Computed values

Formula, Symmetry, System, Theory, Remark, Result
(001)-oriented intermetallic ScAu₃ surface, Pmmn, thickness t = 10.0 Å, DFT (r2SCAN), -, mean nearest-neighbour distance 2.834 Å; film thickness (nucleus to nucleus) 8.234 Å; minimum interatomic distance 2.795 Å
(11-20)-oriented Zr₂SbP surface, P6₃/mmc, thickness t = 3.8 Å, DFT (r2SCAN), -, mean nearest-neighbour distance 2.616 Å; film thickness (nucleus to nucleus) 3.245 Å; minimum interatomic distance 2.529 Å
strontium calcium silicide (SrCaSi), F-43m, "(110) facet, thickness t = 12.9 Å", hybrid DFT (HSE06), -, mean nearest-neighbour distance 3.125 Å; film thickness (nucleus to nucleus) 10.71 Å; minimum interatomic distance 3.011 Å
ZnTiN2, Pna21, "(010) surface, 16.2 Å film", hybrid DFT (HSE06), -, mean nearest-neighbour distance 1.919 Å; film thickness (nucleus to nucleus) 14.71 Å; minimum interatomic distance 1.762 Å
lanthanum cobalt copper oxide (La₂CoCuO₆), R-3, "(11-20) facet, thickness t = 8.2 Å", DFT (r2SCAN), doubtful, mean nearest-neighbour distance 1.962 Å; film thickness (nucleus to nucleus) 7.522 Å; minimum interatomic distance 1.728 Å
tantalum molybdenum silicide (TaMoSi), Pnma, "(100) facet, thickness t = 3.4 Å", DFT (r2SCAN), -, mean nearest-neighbour distance 2.484 Å; film thickness (nucleus to nucleus) 1.766 Å; minimum interatomic distance 2.479 Å
rubidium scandium oxide (RbScO₂), I-42d, "(110) facet, thickness t = 8.4 Å", hybrid DFT (HSE06), -, mean nearest-neighbour distance 2.148 Å; film thickness (nucleus to nucleus) 6.934 Å; minimum interatomic distance 1.832 Å
calcium chromium oxide (CaCrO₃), -, "thin film exposing the (001) face, ca. 8 Å thick, outermost oxygen exchanged for selenium", DFT-PBEsol, -, mean nearest-neighbour distance 2.026 Å; out-of-plane distance between the outermost atoms 9.207 Å; nearest-neighbour separation between a substitutional atom and the host film 2.492 Å
(100)-oriented BiMgS₂Br surface, C2/m, thickness t = 6.3 Å, hybrid DFT (HSE06), -, mean nearest-neighbour distance 2.519 Å; film thickness (nucleus to nucleus) 4.794 Å; minimum interatomic distance 2.438 Å
BaPtAuBiSb, P21/m, "(010) surface, 4.8 Å film", DFT (r2SCAN), -, mean nearest-neighbour distance 2.813 Å; film thickness (nucleus to nucleus) 2.950 Å; minimum interatomic distance 2.656 Å
CaMgPt2Al2, P-3m1, "(10-10) surface, 11.4 Å film", DFT (r2SCAN), -, mean nearest-neighbour distance 2.621 Å; film thickness (nucleus to nucleus) 10.05 Å; minimum interatomic distance 2.380 Å
Hg2ZnO3, Cmc21, "(100) surface, 10.5 Å film", DFT (r2SCAN), -, mean nearest-neighbour distance 2.004 Å; film thickness (nucleus to nucleus) 8.469 Å; minimum interatomic distance 1.909 Å